First-principles data

Within optB88-vdW//r2SCAN+rVV10, the reaction [C5H7O2]* + Mo(C6H6)2 → [C5H7O2]Mo(C6H6)* + C6H6 at a full inhibitor layer of acetylacetone (enol) (bound by Hacac → C5H7O2* + ½ H2; 3.4 per nm²) on bare (100) face of TiN (1.78 nm² cell) (remark: not checked against measurements; a higher saddle may lie on the way; a spectator ligand has slipped on or left its metal; an unconfirmed saddle; its electronic state is in doubt) is found to have a barrier height measured from the adsorbed state of 3.99 eV.
Within transition-state theory on CCSD(T)//PBE0-D3(BJ), the gas-phase reaction SiH3(NiPr2) + NH3 → SiH3(NH2) + HNiPr2 (remark: not checked against measurements; the barrier from the reactants' complex may be much higher) is found to have a decadic logarithm of the rate per molecule (s⁻¹) at T = 200 °C with 100 Pa of the co-reactant of -12.1, a decadic logarithm of the rate per molecule (s⁻¹) at T = 300 °C with 100 Pa of the co-reactant of -9.7 and a decadic logarithm of the rate per molecule (s⁻¹) at T = 400 °C with 100 Pa of the co-reactant of -8.0.
the Cu vacancy on fcc Cu(111) (in a larger cell of 150 sites, ideal cut) was studied in r2SCAN meta-GGA (remark: not checked against measurements), where its E^f with respect to bulk equals 0.89 eV.
The etch step (*O)3SiF + HCl(g) + H2O(g) → (*O)2SiClF + *OH + H2O(g) (HCl breaking the Si-O back bond, with H2O as the proton's relay) on a-SiO₂ (4.1 OH/nm²) (at the Si that starts bonded to F at 1.58, O at 1.60, O at 1.61 and O at 1.63 Å, whose 1.63 Å bond breaks, 1.45 nm² cell) was studied in transition-state theory on HSE06-D3(BJ)//r2SCAN+rVV10 (remark: r2SCAN+rVV10 missed its lab check on barriers; a lower path may exist; one patch of a glass that a learned potential made; one site of one small amorphous model; the reference surface relaxed to a lower form; the surface is metastable, as it has a lower form), where its log10 of the forward rate constant (s⁻¹) at 25 °C, starting from the adsorbed reactant equals -7.1, its log10 of the forward rate constant (s⁻¹) at 250 °C, starting from the adsorbed reactant equals 1.5 and its log10 of the forward rate constant (s⁻¹) at 600 °C, starting from the adsorbed reactant equals 6.0.